First-principles data

Ba3SrNb2O9 in P-3m1 (+2.4% uniaxial strain along [11-20]) was studied in HSE06, where its calculated band gap equals 4.35 eV.

Na2BrI in P4/mmm was studied in HSE06, where its calculated band gap equals 4.88 eV.